DFT results

Compound & Symmetry & Theory & Second-order elastic constant C$_{33}$ [GPa] & Second-order elastic constant C$_{44}$ [GPa] & ν$_{H}$ & Speed of sound (longitudinal, polycrystalline) [km s⁻¹] & Transverse elastic wave velocity in the polycrystal [km s⁻¹] & Debye temperature from elastic constants [K] \\
\hline
MoPt6Zn & P4/mmm & HSE06 hybrid DFT & 340.8 & 121.7 & 0.330 & 4.568 & 2.299 & 312.0 \\
Co3InAl2 & P4/mmm & HSEsol & 307.1 & 134.7 & 0.238 & 6.712 & 3.934 & 567.6 \\